Relaxed structures from a DFT study of W on Si's site near the interface of pseudomorphic Si0.75Ge0.25 on Si(001)

They can include metastable forms and reference structures, such as a clean host or a free molecule. Learned potentials proposed many of the starting structures, and made any amorphous part.

A periodic cell (Ge30Si209W, charge -3, net moment 1 μB), relaxed in r2SCAN:
240
Lattice="12.174 0 0 0 12.174 0 0 0 32.9198" pbc="T T T"
Si 7.92 0.592 0.699
Si 11.567 1.849 0.705
Si 3.041 3.026 0.721
Si 6.683 4.28 0.699
Ge 10.346 5.467 0.727
Si 1.832 6.679 0.719
Si 5.474 7.92 0.714
Ge 9.125 9.129 0.723
Ge 0.632 10.303 0.701
Si 4.273 11.559 0.725
Ge 0.017 0.018 2.104
Si 3.663 1.206 2.094
Ge 7.313 2.434 2.097
Si 10.969 3.622 2.124
Si 2.408 4.842 2.073
Si 6.108 6.1 2.066
Si 9.753 7.301 2.135
Si 1.233 8.472 2.123
Si 4.862 9.73 2.1
Si 8.479 10.969 2.104
Si 1.872 0.596 3.486
Si 5.474 1.782 3.479
Si 9.165 3.01 3.501
Si 0.607 4.264 3.476
Ge 4.253 5.483 3.453
Si 7.914 6.695 3.452
Si 11.585 7.881 3.495
Si 3.046 9.122 3.481
Si 6.678 10.336 3.479
Ge 10.315 11.552 3.519
Si 7.301 8.497 4.813
Si 2.475 10.956 4.846
Si 9.721 1.219 4.923
Ge 1.216 2.421 4.887
Ge 4.873 3.611 4.895
Ge 8.534 4.862 4.874
Si 0.009 6.063 4.879
Si 3.616 7.304 4.859
Si 10.983 9.692 4.856
Si 6.092 12.158 4.861
Si 1.831 6.662 6.249
Ge 5.484 7.86 6.229
Ge 9.144 9.055 6.229
Si 4.27 11.591 6.23
Si 7.888 0.601 6.26
Si 11.542 1.806 6.29
Si 3.037 3.032 6.307
Si 6.71 4.232 6.287
Si 10.384 5.447 6.275
Ge 0.636 10.34 6.252
Si 3.665 1.206 7.641
Si 7.308 2.413 7.641
Si 1.227 8.47 7.621
Ge 4.884 9.755 7.633
Si 0.014 0.006 7.66
Si 10.967 3.632 7.659
Si 2.441 4.859 7.652
Si 6.079 6.028 7.655
Si 9.728 7.227 7.652
Ge 8.526 10.925 7.664
Si 1.843 0.617 9.015
Si 5.484 1.833 9.007
Si 9.134 3.008 9.012
Si 0.622 4.247 9.025
Si 4.269 5.417 9.033
Si 7.903 6.627 9.005
Ge 11.572 7.876 9.036
Si 10.389 11.543 9.032
Ge 3.027 9.098 9.052
Si 6.698 10.278 9.07
Si 9.753 1.183 10.368
Si 1.281 2.448 10.388
Si 4.878 3.614 10.426
Si 8.49 4.82 10.369
Si 0.059 6.046 10.433
Si 10.953 9.731 10.423
Si 2.389 10.965 10.388
Ge 6.121 12.165 10.392
Ge 3.666 7.22 10.487
Ge 7.255 8.404 10.487
Ge 11.606 1.779 11.749
Ge 10.325 5.492 11.741
Si 7.976 0.59 11.779
Si 3.046 3.071 11.817
Si 6.712 4.234 11.786
Si 9.13 9.13 11.788
Si 0.616 10.312 11.774
Ge 4.233 11.538 11.785
Si 1.837 6.587 11.88
Si 5.471 7.676 11.99
Si 3.642 1.231 13.141
Si 7.333 2.401 13.1
Si 9.702 7.322 13.144
Si 1.275 8.503 13.119
Ge 10.909 3.627 13.181
Ge 4.874 9.654 13.204
Si 8.53 10.947 13.156
Si 0.023 12.111 13.159
Si 2.575 4.85 13.288
Si 6.025 5.793 13.433
Si 0.627 4.255 14.438
Si 1.851 0.559 14.49
Ge 5.446 2.009 14.509
Si 9.055 3.074 14.548
Si 7.916 6.697 14.528
Ge 11.57 7.97 14.477
Si 10.355 11.558 14.512
Si 3.035 9.032 14.588
Si 6.709 10.395 14.55
Si 4.96 4.315 15.314
Si 6.057 0.08 15.873
Ge 9.705 1.226 15.901
Ge 1.216 2.378 15.887
W 2.623 4.866 15.857
Si 8.56 4.92 15.924
Ge 0.011 6.114 15.893
Si 3.692 7.17 15.858
Si 7.298 8.537 15.893
Si 10.948 9.775 15.915
Si 2.438 10.917 15.874
Si 6.618 4.36 17.11
Si 5.448 7.912 17.224
Si 4.259 11.562 17.225
Si 7.853 0.62 17.278
Si 11.543 1.849 17.294
Si 3.061 3.033 17.305
Si 10.37 5.475 17.296
Si 1.879 6.814 17.291
Si 9.123 9.143 17.258
Si 0.61 10.372 17.261
Si 7.244 2.52 18.529
Si 12.166 0.019 18.627
Si 3.689 1.211 18.607
Si 2.454 4.896 18.628
Si 6.096 6.115 18.592
Si 9.741 7.321 18.628
Si 4.873 9.741 18.593
Si 8.503 10.969 18.624
Si 10.952 3.667 18.655
Si 1.187 8.559 18.664
Si 9.078 3.078 19.947
Si 1.826 0.652 19.967
Si 5.492 1.868 19.971
Si 0.616 4.301 19.98
Si 4.273 5.52 19.961
Si 7.901 6.718 19.976
Si 11.541 7.939 20.013
Si 3.051 9.161 19.981
Si 6.679 10.362 19.982
Si 10.331 11.585 19.984
Si 6.093 0.031 21.334
Si 9.711 1.253 21.323
Si 1.215 2.471 21.339
Si 4.863 3.691 21.332
Si 8.51 4.894 21.34
Si 3.659 7.33 21.341
Si 7.297 8.541 21.347
Si 2.44 10.994 21.333
Si 12.166 6.109 21.356
Si 10.935 9.768 21.362
Si 7.91 0.629 22.709
Si 11.551 1.852 22.687
Si 3.043 3.071 22.701
Si 6.688 4.282 22.706
Si 10.338 5.495 22.71
Si 1.829 6.721 22.703
Si 5.474 7.937 22.713
Si 9.114 9.152 22.722
Si 0.608 10.378 22.699
Si 4.264 11.599 22.7
Si 12.163 0.028 24.061
Si 3.65 1.244 24.067
Si 7.301 2.455 24.07
Si 10.95 3.668 24.069
Si 2.433 4.892 24.069
Si 6.083 6.106 24.073
Si 9.731 7.32 24.075
Si 1.216 8.547 24.064
Si 4.87 9.768 24.067
Si 8.514 10.979 24.08
Si 1.82 0.632 25.426
Si 5.477 1.843 25.435
Si 9.127 3.056 25.436
Si 0.607 4.278 25.431
Si 4.258 5.494 25.435
Si 7.909 6.708 25.44
Si 11.564 7.931 25.431
Si 3.043 9.154 25.429
Si 6.69 10.369 25.441
Si 10.347 11.583 25.436
Si 6.082 0.017 26.804
Si 9.738 1.232 26.803
Si 1.215 2.453 26.798
Si 4.868 3.666 26.798
Si 8.518 4.878 26.802
Si 12.172 6.102 26.796
Si 3.65 7.323 26.793
Si 7.303 8.536 26.799
Si 10.954 9.753 26.798
Si 2.43 10.977 26.793
Si 7.91 0.619 28.166
Si 11.567 1.84 28.165
Si 3.045 3.055 28.163
Si 6.693 4.266 28.166
Si 10.346 5.484 28.162
Si 1.827 6.709 28.159
Si 5.477 7.92 28.159
Si 9.13 9.142 28.164
Si 0.61 10.359 28.16
Si 4.255 11.578 28.165
Si 0.004 0.01 29.526
Si 3.651 1.229 29.533
Si 7.3 2.439 29.534
Si 10.957 3.661 29.536
Si 2.436 4.881 29.525
Si 6.079 6.091 29.526
Si 9.734 7.308 29.523
Si 1.22 8.532 29.526
Si 4.87 9.744 29.52
Si 8.521 10.967 29.531
Si 1.829 0.612 30.897
Si 5.477 1.828 30.904
Si 9.127 3.043 30.896
Si 0.617 4.267 30.894
Si 4.258 5.481 30.9
Si 7.905 6.698 30.885
Si 11.565 7.909 30.881
Si 3.053 9.128 30.891
Si 6.692 10.352 30.889
Si 10.353 11.576 30.889
Si 8.496 4.866 32.244
Si 7.277 8.515 32.246
Si 10.955 9.735 32.225
Si 2.474 10.96 32.247
Si 9.745 1.219 32.266
Si 1.22 2.438 32.261
Si 4.858 3.652 32.27
Si 0.02 6.096 32.252
Si 3.65 7.304 32.272
Si 6.089 12.17 32.265

A periodic cell (Ge30Si209W, charge -3, net moment 1 μB), relaxed in r2SCAN:
240
Lattice="12.174 0 0 0 12.174 0 0 0 32.9198" pbc="T T T"
Si 7.916 0.594 0.686
Si 11.564 1.851 0.69
Si 3.039 3.028 0.71
Si 6.68 4.283 0.688
Ge 10.344 5.471 0.711
Si 1.83 6.68 0.708
Si 5.471 7.921 0.706
Ge 9.122 9.131 0.712
Ge 0.63 10.304 0.69
Si 4.27 11.561 0.714
Ge 0.013 0.022 2.086
Si 3.661 1.211 2.078
Ge 7.311 2.439 2.081
Si 10.97 3.63 2.103
Si 2.408 4.846 2.061
Si 6.105 6.103 2.054
Si 9.748 7.304 2.118
Si 1.23 8.474 2.108
Si 4.856 9.733 2.086
Si 8.472 10.973 2.086
Ge 4.249 5.493 3.439
Si 7.909 6.707 3.436
Si 1.866 0.605 3.464
Si 5.47 1.795 3.459
Si 9.165 3.029 3.472
Si 0.604 4.271 3.457
Si 11.579 7.887 3.473
Si 3.04 9.13 3.466
Si 6.67 10.349 3.458
Ge 10.307 11.564 3.494
Si 6.088 0 4.836
Si 3.611 7.314 4.843
Si 7.292 8.513 4.788
Si 10.97 9.701 4.822
Si 2.466 10.968 4.821
Si 9.723 1.243 4.886
Ge 1.214 2.429 4.864
Ge 4.87 3.622 4.878
Ge 8.531 4.874 4.851
Si 0.004 6.072 4.854
Si 7.891 0.643 6.214
Si 10.382 5.461 6.249
Si 1.821 6.676 6.225
Ge 5.479 7.881 6.208
Ge 9.131 9.079 6.197
Ge 0.618 10.355 6.214
Si 4.261 11.612 6.198
Si 11.539 1.819 6.263
Si 3.031 3.044 6.285
Si 6.707 4.251 6.265
Si 12.171 0.013 7.631
Si 3.657 1.217 7.619
Si 7.304 2.435 7.618
Si 10.965 3.643 7.63
Si 2.429 4.872 7.625
Si 6.079 6.049 7.628
Si 9.715 7.247 7.612
Si 1.209 8.492 7.582
Ge 4.88 9.785 7.6
Ge 8.541 10.982 7.605
Si 1.827 0.611 8.976
Si 5.474 1.857 8.98
Si 9.135 3.024 8.984
Si 0.613 4.26 8.999
Si 4.26 5.441 8.99
Si 7.905 6.647 8.975
Ge 11.546 7.914 8.991
Ge 3.007 9.133 9.001
Si 6.715 10.367 8.989
Si 10.377 11.571 9.02
Si 1.248 2.428 10.338
Si 8.495 4.829 10.341
Ge 6.114 0.028 10.375
Si 9.731 1.208 10.365
Si 4.86 3.641 10.383
Si 0.019 6.08 10.371
Ge 3.665 7.264 10.411
Ge 7.317 8.518 10.358
Si 10.953 9.757 10.408
Si 2.38 10.978 10.372
Ge 11.588 1.797 11.743
Si 3.023 3.043 11.74
Si 6.698 4.247 11.733
Ge 10.321 5.504 11.735
Si 7.949 0.627 11.787
Si 1.8 6.674 11.776
Si 5.519 7.872 11.783
Si 9.14 9.153 11.776
Si 0.61 10.336 11.769
Ge 4.221 11.576 11.766
Si 3.605 1.242 13.139
Si 7.306 2.446 13.122
Si 2.417 4.857 13.119
Si 6.135 6.059 13.13
Si 9.716 7.338 13.147
Si 1.258 8.524 13.122
Si 8.529 10.964 13.149
Ge 10.937 3.651 13.184
Ge 4.886 9.705 13.174
Si 0.011 12.134 13.158
Si 1.824 0.588 14.515
Ge 5.469 1.81 14.522
Si 9.072 3.063 14.534
Si 0.635 4.26 14.517
W 4.273 5.461 14.522
Si 7.924 6.7 14.526
Ge 11.575 7.949 14.505
Si 6.736 10.341 14.547
Si 10.354 11.552 14.513
Si 3.027 9.121 14.551
Ge 9.714 1.217 15.906
Ge 1.23 2.427 15.915
Si 8.509 4.881 15.905
Ge 0.022 6.074 15.927
Si 3.65 7.314 15.912
Si 7.312 8.51 15.901
Si 10.95 9.768 15.92
Si 2.43 10.959 15.891
Si 6.087 12.131 15.914
Si 4.886 3.649 15.951
Si 7.876 0.591 17.299
Si 11.56 1.825 17.305
Si 3.08 3.026 17.313
Si 6.709 4.264 17.293
Si 10.326 5.462 17.283
Si 1.861 6.706 17.31
Si 5.479 7.931 17.274
Si 9.127 9.126 17.27
Si 0.613 10.355 17.271
Si 4.253 11.55 17.27
Si 2.449 4.862 18.648
Si 6.087 6.096 18.631
Si 9.738 7.3 18.636
Si 1.213 8.526 18.647
Si 4.881 9.743 18.649
Si 8.516 10.944 18.647
Si 0 12.167 18.649
Si 3.649 1.191 18.656
Si 7.314 2.436 18.653
Si 10.952 3.651 18.654
Si 1.826 0.593 20.015
Si 5.481 1.821 20.005
Si 9.136 3.031 20.018
Si 0.617 4.26 20.001
Si 4.271 5.478 20.002
Si 7.908 6.698 19.998
Si 11.561 7.913 20.002
Si 3.047 9.132 20.002
Si 6.695 10.353 20.016
Si 10.346 11.557 20.006
Si 6.096 0.004 21.373
Si 9.747 1.207 21.375
Si 1.219 2.43 21.363
Si 4.873 3.65 21.363
Si 8.523 4.869 21.361
Si 0.001 6.085 21.361
Si 3.653 7.302 21.361
Si 7.304 8.519 21.367
Si 10.951 9.732 21.369
Si 2.434 10.946 21.375
Si 7.919 0.607 22.735
Si 11.573 1.819 22.73
Si 3.046 3.041 22.722
Si 6.699 4.258 22.724
Si 10.349 5.475 22.722
Si 1.827 6.694 22.722
Si 5.478 7.91 22.725
Si 9.127 9.128 22.731
Si 0.607 10.338 22.73
Si 4.264 11.564 22.726
Si 3.654 1.216 24.085
Si 7.309 2.434 24.089
Si 10.959 3.648 24.086
Si 2.435 4.866 24.083
Si 6.088 6.083 24.084
Si 9.739 7.298 24.087
Si 1.216 8.514 24.09
Si 4.871 9.736 24.085
Si 8.523 10.953 24.093
Si 0.004 12.167 24.09
Si 1.83 0.606 25.448
Si 5.481 1.823 25.445
Si 9.134 3.041 25.449
Si 0.611 4.259 25.446
Si 4.262 5.474 25.443
Si 7.914 6.69 25.447
Si 3.045 9.128 25.445
Si 6.696 10.343 25.45
Si 11.565 7.907 25.45
Si 10.351 11.563 25.452
Si 9.741 1.215 26.811
Si 1.219 2.433 26.807
Si 4.87 3.647 26.805
Si 8.521 4.863 26.809
Si -0.001 6.081 26.81
Si 3.653 7.3 26.803
Si 7.307 8.516 26.808
Si 10.959 9.735 26.809
Si 2.438 10.954 26.807
Si 6.086 12.17 26.808
Si 7.912 0.604 28.167
Si 11.569 1.826 28.17
Si 3.047 3.042 28.167
Si 6.694 4.253 28.168
Si 10.347 5.47 28.169
Si 1.829 6.694 28.166
Si 5.48 7.905 28.163
Si 9.132 9.128 28.169
Si 0.613 10.346 28.167
Si 4.261 11.563 28.171
Si 3.653 1.217 29.532
Si 7.299 2.426 29.531
Si 10.957 3.648 29.538
Si 2.437 4.869 29.527
Si 6.08 6.078 29.527
Si 9.735 7.296 29.526
Si 1.222 8.521 29.528
Si 4.873 9.731 29.522
Si 8.522 10.955 29.531
Si 0.006 12.172 29.528
Si 1.829 0.606 30.893
Si 5.476 1.823 30.9
Si 9.125 3.035 30.892
Si 0.616 4.261 30.891
Si 4.258 5.476 30.897
Si 7.904 6.692 30.883
Si 11.565 7.904 30.877
Si 3.054 9.121 30.889
Si 6.693 10.345 30.887
Si 10.353 11.57 30.885
Si 8.495 4.861 32.236
Si 0.02 6.092 32.243
Si 7.276 8.51 32.24
Si 10.954 9.73 32.218
Si 2.473 10.956 32.239
Si 9.743 1.214 32.257
Si 1.22 2.434 32.253
Si 4.857 3.648 32.262
Si 3.65 7.299 32.266
Si 6.087 12.166 32.257

A periodic cell (Ge30Si209W, charge -2), relaxed in r2SCAN:
240
Lattice="12.174 0 0 0 12.174 0 0 0 32.9198" pbc="T T T"
Si 7.926 0.6 0.695
Si 11.573 1.855 0.697
Si 3.049 3.031 0.715
Si 6.691 4.288 0.698
Ge 10.356 5.479 0.721
Si 1.839 6.682 0.713
Si 5.481 7.923 0.715
Ge 9.133 9.135 0.722
Ge 0.64 10.307 0.695
Si 4.283 11.561 0.719
Ge 0.027 0.027 2.09
Si 3.677 1.214 2.081
Ge 7.326 2.447 2.092
Si 10.986 3.639 2.109
Si 2.423 4.851 2.068
Si 6.121 6.11 2.068
Si 9.766 7.313 2.13
Si 1.244 8.479 2.112
Si 4.872 9.737 2.097
Si 8.488 10.982 2.095
Si 1.883 0.609 3.465
Si 5.483 1.802 3.467
Si 9.183 3.041 3.481
Si 0.621 4.277 3.466
Ge 4.263 5.499 3.45
Si 7.929 6.715 3.451
Si 11.598 7.903 3.486
Si 3.052 9.133 3.472
Si 6.688 10.354 3.47
Ge 10.323 11.575 3.501
Si 6.104 0.007 4.841
Si 7.32 8.523 4.806
Si 10.994 9.724 4.84
Si 2.476 10.972 4.825
Si 9.75 1.259 4.893
Ge 1.241 2.433 4.866
Ge 4.887 3.629 4.888
Ge 8.557 4.885 4.868
Si 0.027 6.084 4.862
Si 3.629 7.323 4.854
Si 7.911 0.658 6.209
Si 1.839 6.69 6.24
Ge 5.5 7.894 6.215
Ge 9.165 9.091 6.219
Ge 0.636 10.385 6.243
Si 4.269 11.616 6.195
Si 11.576 1.825 6.269
Si 3.048 3.056 6.297
Si 6.726 4.259 6.271
Si 10.414 5.471 6.263
Si 3.666 1.218 7.619
Si 7.326 2.441 7.621
Si 11.024 3.651 7.632
Si 2.448 4.887 7.642
Si 6.101 6.062 7.632
Si 9.769 7.259 7.636
Si 1.22 8.51 7.595
Ge 4.894 9.8 7.604
Ge 8.57 11.01 7.604
Si 0.032 0.048 7.678
Si 1.861 0.674 9.039
Si 5.484 1.843 8.967
Si 9.191 3.009 8.952
Si 0.646 4.281 9.044
Si 4.283 5.46 8.998
Si 7.938 6.661 8.964
Ge 3.013 9.166 9.004
Si 6.735 10.402 8.973
Si 10.395 11.584 9.042
Ge 11.599 7.906 9.05
Si 8.591 4.827 10.274
Ge 7.346 8.556 10.319
Ge 6.128 0.037 10.392
Si 9.767 1.228 10.387
Si 1.333 2.515 10.441
Si 4.867 3.625 10.359
Ge 3.646 7.29 10.405
Si 10.956 9.761 10.431
Si 2.39 11.004 10.393
Si 0.104 6.084 10.467
Si 6.796 4.156 11.582
Ge 10.346 5.505 11.748
Si 5.526 7.933 11.704
Si 7.971 0.639 11.801
Ge 11.626 1.835 11.766
Si 9.125 9.147 11.79
Si 0.604 10.36 11.779
Ge 4.225 11.598 11.792
Si 3.11 3.2 11.888
Si 1.91 6.627 11.918
Si 6.055 5.958 12.792
Si 7.352 2.471 13.135
Si 1.181 8.521 13.118
Si 3.654 1.296 13.165
Ge 11.064 3.708 13.221
Si 9.562 7.279 13.156
Ge 4.853 9.693 13.192
Si 8.517 10.962 13.159
Si 0.019 12.158 13.177
Si 2.911 5.061 13.473
Si 1.832 0.653 14.52
Si 9.145 3.094 14.536
Si 0.834 4.36 14.507
Si 7.713 6.572 14.534
Ge 11.463 7.92 14.5
Si 2.925 9.192 14.549
Si 10.346 11.559 14.521
Ge 5.49 1.921 14.574
Si 6.703 10.349 14.558
W 4.837 6.039 14.789
Si 4.872 3.892 15.844
Ge 9.712 1.225 15.912
Ge 1.242 2.49 15.926
Si 8.471 4.847 15.943
Ge 12.13 6.059 15.929
Si 3.277 7.354 15.932
Si 7.233 8.468 15.877
Si 10.901 9.756 15.918
Si 2.389 11.02 15.898
Si 6.072 12.171 15.912
Si 5.386 7.753 17.176
Si 7.872 0.578 17.306
Si 11.562 1.842 17.3
Si 3.135 3.089 17.258
Si 6.676 4.188 17.314
Si 10.281 5.441 17.299
Si 9.075 9.086 17.259
Si 0.567 10.366 17.268
Si 4.239 11.548 17.259
Si 1.672 6.733 17.433
Si 12.151 0.005 18.645
Si 3.662 1.224 18.624
Si 6.086 6.043 18.64
Si 9.708 7.285 18.646
Si 4.817 9.649 18.552
Si 8.487 10.913 18.633
Si 7.319 2.401 18.684
Si 10.939 3.644 18.67
Si 2.428 4.859 18.651
Si 1.126 8.584 18.72
Si 1.827 0.606 19.987
Si 5.474 1.799 20.013
Si 9.134 3.008 20.038
Si 0.604 4.251 20.013
Si 4.254 5.466 20.006
Si 7.886 6.675 20.009
Si 11.497 7.921 20.047
Si 3.022 9.123 20
Si 6.639 10.288 19.956
Si 10.32 11.543 20
Si 6.065 12.128 21.344
Si 9.737 1.188 21.385
Si 1.21 2.42 21.367
Si 4.859 3.635 21.362
Si 8.515 4.852 21.369
Si 12.159 6.08 21.37
Si 3.637 7.294 21.361
Si 7.281 8.504 21.362
Si 10.915 9.742 21.398
Si 2.429 10.956 21.358
Si 7.893 0.575 22.717
Si 11.567 1.799 22.736
Si 3.037 3.03 22.727
Si 6.686 4.244 22.724
Si 10.338 5.46 22.73
Si 1.815 6.686 22.727
Si 5.46 7.901 22.727
Si 9.093 9.126 22.744
Si 0.601 10.337 22.724
Si 4.25 11.552 22.729
Si 3.649 1.207 24.09
Si 7.295 2.412 24.077
Si 10.954 3.634 24.088
Si 2.427 4.858 24.086
Si 6.078 6.073 24.085
Si 9.727 7.291 24.087
Si 1.21 8.512 24.089
Si 4.859 9.727 24.092
Si 8.504 10.947 24.106
Si 0.004 12.157 24.099
Si 9.123 3.023 25.441
Si 0.605 4.249 25.45
Si 4.255 5.466 25.448
Si 7.905 6.681 25.449
Si 11.556 7.902 25.447
Si 1.828 0.597 25.456
Si 5.475 1.814 25.45
Si 3.036 9.121 25.452
Si 6.681 10.337 25.46
Si 10.344 11.554 25.453
Si 9.739 1.208 26.815
Si 1.22 2.428 26.814
Si 4.869 3.642 26.808
Si 8.516 4.851 26.806
Si 12.17 6.077 26.81
Si 3.65 7.294 26.807
Si 7.303 8.509 26.812
Si 10.956 9.729 26.813
Si 2.438 10.948 26.816
Si 6.08 12.166 26.818
Si 7.911 0.6 28.174
Si 11.568 1.822 28.175
Si 3.047 3.037 28.173
Si 6.693 4.249 28.172
Si 10.343 5.464 28.168
Si 1.826 6.689 28.169
Si 5.477 7.901 28.168
Si 9.13 9.123 28.173
Si 0.611 10.341 28.172
Si 4.259 11.559 28.181
Si 3.656 1.216 29.541
Si 7.303 2.425 29.538
Si 10.96 3.647 29.54
Si 2.441 4.867 29.532
Si 6.084 6.076 29.532
Si 9.737 7.292 29.527
Si 1.226 8.518 29.533
Si 4.878 9.727 29.53
Si 8.526 10.952 29.536
Si 0.009 12.169 29.533
Si 1.833 0.605 30.9
Si 5.481 1.823 30.908
Si 9.13 3.036 30.897
Si 0.621 4.26 30.894
Si 4.262 5.475 30.903
Si 7.908 6.691 30.889
Si 11.569 7.902 30.88
Si 3.06 9.12 30.895
Si 6.699 10.343 30.894
Si 10.357 11.568 30.891
Si 8.505 4.865 32.246
Si 0.029 6.095 32.249
Si 7.286 8.511 32.25
Si 10.963 9.731 32.226
Si 2.483 10.956 32.246
Si 9.751 1.216 32.264
Si 1.229 2.436 32.259
Si 4.868 3.651 32.27
Si 3.661 7.301 32.273
Si 6.098 12.167 32.264
